DFT results

crystal & symmetry & method & result \\
\hline
hexagonal La3AgSnSe7 & P6_3 & perturbation theory (r²SCAN) & clamped-ion permittivity ε∞ used for AMSET transport calculations 8.1 \\
tetragonal La4ThBi5 & I4/m & r²SCAN+rVV10 & magnetic moment per atom 0.00 Bohr magnetons per atom \\